Computed values

With RPBE on r²SCAN geometries, we obtain for a neutral zirconium monovacancy (V_Zr) in ZrN (space group Fm-3m, #225) (remark: not checked against measurements) an E_f (bulk Zr reference) of 2.42 eV. Calculations on the reaction PF2O* → PF2* + O* on Mo(110) with RPBE//rev-vdW-DF2 yield an activation energy from the adsorbed reactant of 0.62 eV. With ωB97M-V//ωB97X-D3(BJ), we obtain for gaseous HfCpBr2 (name: dibromo(cyclopentadienyl)hafnium) (remark: not checked against measurements) a vertical ionization energy of 6.77 eV, an adiabatic IE of 6.69 eV and an electron affinity at the fixed neutral geometry of 0.68 eV. With r²SCAN on r²SCAN+rVV10 geometries, we obtain for a C atom (in C3H5O; bonded to 3 H and C) of reacted EtCOOH (split into C3H5O (on Ir and O) and OH (on Ir)) on Ir(111)-(2×2) with 0.25 ML of O in fcc sites (coverage 0.98 per nm²) (remark: other products may be lower; the hole is probably overscreened in this small cell) a Bader charge of C with the core hole (hole charge included) of -1.12 e and a gain in QTAIM electron population of the adsorbate due to the core hole (exaggerates the charge transfer) of 0.43. With DFT-HSE06, we obtain for interstitial hydrogen near the interface between amorphous HfO2 and the underlying amorphous InGaZnO4 (1.3 Å into the amorphous HfO2 from interface 1, bonded to 1 O at charge +1, bonded to 2 Hf at charge -1, Fermi level at the VBM of amorphous InGaZnO4, against H2 molecules) (remark: one site in one model; not checked against measurements) a ΔEf, charge state +1 of -3.35 eV. With DFT-r2SCAN, we obtain for Si (space group Fd-3m, #227) (under a constant hydrostatic pressure of 4 GPa, in shear on (111) along [11-2], other stresses relaxed, stress and strain counted from the hydrostatic state) a ΔH_strain at 1.4% shear strain of 0.7 meV per atom, a ΔH_strain at 3.5% shear strain of 4.4 meV per atom, a ΔH_strain at 7% shear strain of 17.1 meV per atom, a ΔH_strain at 10.5% shear strain of 37.1 meV per atom, a ΔH_strain at 14% shear strain of 62.7 meV per atom and a ΔH_strain at 17.5% shear strain of 92.4 meV per atom. Calculations on the reaction [C6H5N]H* + Hf(NEtMe)4 → [C6H5N]Hf(NEtMe)3* + HNEtMe (Hf(NEtMe)4 = tetrakis(ethylmethylamido)hafnium) at a full inhibitor layer of aniline (bound by aniline + OH* → C6H6N* + H2O; 4.2 per nm²) on amorphous HfO2 with 6.7 OH per nm² (1.19 nm² cell) with ωB97M-V//r²SCAN+rVV10 (remark: not checked against measurements; a higher saddle may lie on the way; an unconfirmed saddle; crowded by its periodic images; one patch of a glass that a learned potential made) yield an activation energy Ea referenced to the adsorbed state of 2.30 eV. Calculations on CH3C(CH2)(CH3)N* → CH3C(CH2)CH3* + N* on the Si-terminated tetragonal WSi2(112) surface with RPBE//rev-vdW-DF2 yield an activation energy from the adsorbed reactant of 0.47 eV.